When the reaction O-H* + MoO2Cl2 → O-MoO2Cl* + HCl at a full inhibitor layer of butyl(dimethylamino)dimethylsilane (bound by SiMe2(nBu)(NMe2) + H* → SiC6H15* + C2H7N; 2.1 per nm²), less one molecule per cell, on amorphous SiO2 with 4.1 OH/nm² (1.45 nm² cell, gas at 10 Pa) is calculated with transition-state theory on ωB97M-V//r2SCAN+rVV10 (remark: not checked against measurements; one patch of a glass that a learned potential made; the slab has a lower form; with estimated vibrations), the lg(r_net / s⁻¹) per site, competing pathways excluded, T = 250 °C is -1.9, the lg(r_net / s⁻¹) per site, competing pathways excluded, T = 400 °C is -1.7 and the lg(r_net / s⁻¹) per site, competing pathways excluded, T = 550 °C is -1.5.
We ran transition-state theory on r2SCAN+rVV10 on the reaction [C5H14NSi]* + Ru(EtCp)(NC4H4) → EtCp* + [C5H14NSi]Ru(NC4H4)* (Ru(EtCp)(NC4H4) = (ethylcyclopentadienyl)(pyrrolyl)ruthenium) at a full inhibitor layer of (dimethylamino)trimethylsilane (bound by SiMe3(NMe2) → SiC5H14N* + ½ H2; 1.9 per nm²) on clean Ru(0001) (1.57 nm² cell, gas at 10 Pa) (remark: not checked against measurements; from a constrained structure, not a true saddle; the final products' energy is unknown; with estimated vibrations) and found that its lg(r_net / s⁻¹) per site, competing pathways excluded, T = 150 °C is -51.5, its lg(r_net / s⁻¹) per site, competing pathways excluded, T = 250 °C is -41.7 and its lg(r_net / s⁻¹) per site, competing pathways excluded, T = 350 °C is -35.0.
We ran transition-state theory on HSE06-D3(BJ)//r2SCAN+rVV10 on the reaction NH2* + benzaldehyde → N=C7H6* + H2O on non-crystalline Si3N4 with 4.3 surface NH2 and 4.3 surface NH per square nanometer (1.16 nm² cell, gas at 10 Pa) (remark: r2SCAN+rVV10 missed its lab check on sticking probabilities; its edge-sharing tetrahedra may be unusually reactive; one patch of a glass that a learned potential made; the saddle may be that of another motion; the slab has a lower form; with estimated vibrations) and found that its lg(r_net / s⁻¹) per site, competing pathways excluded, T = 150 °C is -13.7, its lg(r_net / s⁻¹) per site, competing pathways excluded, T = 250 °C is -11.7, its lg(r_net / s⁻¹) per site, competing pathways excluded, T = 350 °C is -10.3 and its lg(r_net / s⁻¹) per site, competing pathways excluded, T = 450 °C is -9.3.
When the reaction O-H* + MoCl5 → O-MoCl4* + HCl at a full inhibitor layer of methanethiol (bound by MeSH + OH* → CH3S* + H2O; 4.5 per nm²) on amorphous Al2O3 with 7.2 OH per nm² (1.11 nm² cell, gas at 10 Pa) is calculated with transition-state theory on rev-vdW-DF2//r2SCAN+rVV10 (remark: not checked against measurements; one patch of a glass that a learned potential made; the slab has a lower form; with estimated vibrations), the lg(r_net / s⁻¹) per site, competing pathways excluded, T = 250 °C is -9.5, the lg(r_net / s⁻¹) per site, competing pathways excluded, T = 400 °C is -7.9 and the lg(r_net / s⁻¹) per site, competing pathways excluded, T = 550 °C is -6.9.
When the reaction [C6H6N]* + Hf(NMe2)4 → NMe2* + [C6H6N]Hf(NMe2)3 (Hf(NMe2)4 = tetrakis(dimethylamido)hafnium) at a full inhibitor layer of aniline (bound by aniline → C6H6N* + H*; 4.5 per nm²) on bare C54-phase TiSi2(001) (1.57 nm² cell, gas at 10 Pa) is calculated with transition-state theory on rev-vdW-DF2//r2SCAN+rVV10 (remark: not checked against measurements; a surface atom is drawn up, over an unknown barrier; an inhibitor lifts off the surface, over an unknown barrier; from a constrained structure, not a true saddle; the final products' energy is unknown; the slab has a lower form; with estimated vibrations), the lg(r_net / s⁻¹) per site, competing pathways excluded, T = 150 °C is -54.7, the lg(r_net / s⁻¹) per site, competing pathways excluded, T = 250 °C is -45.6 and the lg(r_net / s⁻¹) per site, competing pathways excluded, T = 350 °C is -39.4.
We ran transition-state theory on optB88-vdW//r2SCAN+rVV10 on the reaction Mo(MeCp)(CO)2(NO) → O* + C8H7MoNO2* (Mo(MeCp)(CO)2(NO) = dicarbonyl(methylcyclopentadienyl)(nitrosyl)molybdenum) at a full inhibitor layer of acetylacetone (enol) (bound by Hacac → C5H7O2* + ½ H2; 3.4 per nm²) on bare TiN(100) (1.78 nm² cell, gas at 10 Pa) (remark: not checked against measurements; a product has no bond to the surface, and might desorb; its electronic state is in doubt; with estimated vibrations) and found that its lg(r_net / s⁻¹) per site, competing pathways excluded, T = 150 °C is -17.6, its lg(r_net / s⁻¹) per site, competing pathways excluded, T = 250 °C is -14.9 and its lg(r_net / s⁻¹) per site, competing pathways excluded, T = 350 °C is -13.1.
We ran transition-state theory on HSE06-D3(BJ)//r2SCAN+rVV10 on the reaction OH* + AcOH → OAc* + H2O (AcOH = acetic acid) on amorphous HfO2 with 6.7 OH per nm² (1.19 nm² cell, gas at 10 Pa) (remark: r2SCAN+rVV10 missed its lab check on sticking probabilities; one patch of a glass that a learned potential made; with estimated vibrations) and found that its lg(r_net / s⁻¹) per site, competing pathways excluded, T = 150 °C is 4.5, its lg(r_net / s⁻¹) per site, competing pathways excluded, T = 250 °C is 4.5, its lg(r_net / s⁻¹) per site, competing pathways excluded, T = 350 °C is 4.4 and its lg(r_net / s⁻¹) per site, competing pathways excluded, T = 450 °C is 4.4.
When the reaction MoCl5 → MoCl5* (between the inhibitors) at a full inhibitor layer of 1-hexyne (bound by BuCCH → C6H9* + ½ H2; 5.9 per nm²), less one molecule per cell, on clean Mo(110) (1.54 nm² cell, gas at 10 Pa) is calculated with transition-state theory on optB88-vdW//r2SCAN+rVV10 (remark: not checked against measurements; from a constrained structure, not a true saddle; the adsorbed precursor is ionized, so this holds only at about one per cell; the product can fall back, so it assumes a further step that takes 1 s; the top may be a constrained point on the way into the layer; with estimated vibrations), the lg(r_net / s⁻¹) per site, competing pathways excluded, T = 250 °C is 0.0, the lg(r_net / s⁻¹) per site, competing pathways excluded, T = 400 °C is -3.2 and the lg(r_net / s⁻¹) per site, competing pathways excluded, T = 550 °C is -5.1.
We ran transition-state theory on rev-vdW-DF2//r2SCAN+rVV10 on the reaction HfCp(NMe2)3 → Hf(C5H5)(NMe2)2* + NMe2* (HfCp(NMe2)3 = (cyclopentadienyl)tris(dimethylamido)hafnium) at a full inhibitor layer of thiophene (bound by thiophene → C4H4S*; 2.7 per nm²) on clean W(110) (1.48 nm² cell, gas at 10 Pa) (remark: not checked against measurements; other bonds change too; the product can fall back, so it assumes a further step that takes 1 s; with estimated vibrations) and found that its lg(r_net / s⁻¹) per site, competing pathways excluded, T = 150 °C is -11.9, its lg(r_net / s⁻¹) per site, competing pathways excluded, T = 250 °C is -12.4 and its lg(r_net / s⁻¹) per site, competing pathways excluded, T = 350 °C is -13.6.
We ran transition-state theory on HSE06-D3(BJ)//r2SCAN+rVV10 on the reaction butanal → C4H7O* + H* (as an enolate) on amorphous TiO2 with 4.1 OH per nm² (1.46 nm² cell, gas at 10 Pa) (remark: r2SCAN+rVV10 missed its lab check on sticking probabilities; a by-product's leaving isn't counted; one patch of a glass that a learned potential made; the product can fall back, so it assumes a further step that takes 1 s; with estimated vibrations) and found that its lg(r_net / s⁻¹) per site, competing pathways excluded, T = 150 °C is -9.2, its lg(r_net / s⁻¹) per site, competing pathways excluded, T = 250 °C is -10.0, its lg(r_net / s⁻¹) per site, competing pathways excluded, T = 350 °C is -10.7 and its lg(r_net / s⁻¹) per site, competing pathways excluded, T = 450 °C is -11.2.
When the reaction Hf(NMe2)4 → Hf(NMe2)3* + NMe2* (Hf(NMe2)4 = tetrakis(dimethylamido)hafnium) at a full inhibitor layer of 1-octanethiol (bound by OctSH → C8H17S* + ½ H2; 6.1 per nm²) on bare Cu(111) (1.48 nm² cell, gas at 10 Pa) is calculated with transition-state theory on rev-vdW-DF2//r2SCAN+rVV10 (remark: not checked against measurements; a structure isn't fully relaxed; a surface atom is drawn up, over an unknown barrier; from a constrained structure, not a true saddle; its electronic state is in doubt; the final products' energy is unknown; with estimated vibrations), the lg(r_net / s⁻¹) per site, competing pathways excluded, T = 150 °C is -46.8, the lg(r_net / s⁻¹) per site, competing pathways excluded, T = 250 °C is -38.9 and the lg(r_net / s⁻¹) per site, competing pathways excluded, T = 350 °C is -33.5.